Computed values

Within r2SCAN on HSE06 geometries, the complex formed by a substitutional Au impurity and a substitutional C impurity in c-Si (charge -1, spin 1, about C3v symmetry, nucleus: Au with 1 C at 2.26 Å and 3 Si at 2.46 to 2.47 Å, part of the defect and with the most spin) (remark: transition-metal guests' couplings missed their lab check; the orbital term is left out, and may be large) is found to have an isotropic part of the ¹⁹⁷Au hyperfine tensor of -45.8 MHz and a ¹⁹⁷Au anisotropic hyperfine coupling b (A∥ = a + 2b) of -7.48 MHz.